Simulation summary

Ag-Pt-Zn compound AgPt₂Zn (space group I4̄m2, tetragonal), with the lattice vectors of RhPt₂Zn
functional: MS2
density of states within about 0.2 eV of the Fermi energy: 0.554 states/eV per atom
⟨v_F⟩: 4.608 10⁵ m/s

manganese palladium germanide (Mn₄Pd₄Ge) (space group I4/mmm, tetragonal)
functional: r2SCAN
remark: not the ground state
density of states within about 0.2 eV of the Fermi energy: 0.432 states/eV per atom
spin polarization around the Fermi energy: -22.03 %
maximum spin magnetic moment on a single atom: 4.152 μ_B

W-Rh-Al compound W₂RhAl (space group I4/mmm, tetragonal)
functional: PBEsol
density of states within about 0.2 eV of the Fermi energy: 0.605 states/eV per atom
⟨v_F⟩: 5.148 10⁵ m/s
free-carrier plasma energy averaged over all directions: 6.008 eV
ω_p (basal plane): 6.330 eV
c-axis unscreened plasma energy: 5.303 eV
mean ρ_0 × λ over crystal directions: 8.426 10⁻¹⁶ Ω m²

Sc-Pt-Zn compound ScPt₂Zn (space group I4/mmm, tetragonal), -1.5% [100] uniaxial strain
functional: optB86b-vdW
density of states within about 0.2 eV of the Fermi energy: 0.296 states/eV per atom
⟨v_F⟩: 7.274 10⁵ m/s